Simulation summary

formula & system & method & remark & Bader charge of Si (ground state) [e] & Bader charge of Si (with the core hole, counting its charge) [e] \\
\hline
amorphous SiO$_{2}$ after drying, with 1.4 free OH/nm² and exposed, strained Si centers & surface Si atom (bonded to 3 O, and to N of the adsorbate; 0.9 Å below the adsorbate-free surface's top heavy atom) beside reacted Zr(NEtMe)4 (split into C9H24N3Zr (on O and Si) and C3H8N (on Si)), adsorption density 0.69 nm⁻² & r²SCAN on r²SCAN+rVV10 geometries & one small patch, and a learned potential made the glass; the surface is metastable, as it has a lower form; other products may be lower & 3.17 & 3.33 \\